| compound | space group | functional | remark | ΔEf [eV/atom] |
|---|---|---|---|---|
| hexagonal SrIr3B2 | P6/mmm | r2SCAN+SOC | - | -0.5 |
| BiCrO3 | R-3c | PBEsol | not the ground state | -1.6 |
| monoclinic Sr2Ta2O7 | C2/m | HSE06 | - | -3.1 |
| rhombohedral Be3HgS3Se | R3m | PBEsol | - | -0.7 |
| monoclinic Sr2Ag3Al | Cm | LDA | - | -0.3 |
| monoclinic NaAlP2Se6 | C2 | LDA | - | -0.5 |
| Li4HgSb2 | R-3m | WC | doubtful: it includes the strain energy of another functional's geometry | -0.4 |
| tetragonal Zr2Ti3MoC6 | P4/mmm | optB86b-vdW | doubtful: it includes the strain energy of another functional's geometry | -0.7 |
| Os3RuSe8 | R-3 | r2SCAN | - | -0.3 |
| orthorhombic ordered InP0.6Sb0.4 | Imm2 | r2SCAN+D3(BJ)-ATM | doubtful: it includes the strain energy of another functional's geometry | -0.3 |
| CaCoRuGe2 | I-4m2 | r2SCAN+rVV10 | - | -0.5 |
| orthorhombic ordered Zr0.5Ti0.5N | Pmmn | LDA | - | -2.1 |
| orthorhombic ordered Mg0.75Zn0.25O | Pmm2 | MACE-MPA-0 (machine-learned potential) | - | -2.5 |
| monoclinic Sc4AsP2Bi | P2/m | SCAN+rVV10 | - | -1.4 |
| rhombohedral AuRhSe2 | R-3m | LDA | - | -0.1 |
| orthorhombic Cs4K2Rb2SeS3 | Fmm2 | PET-MAD-S 1.6+D3(BJ) (machine-learned potential) | - | -1.3 |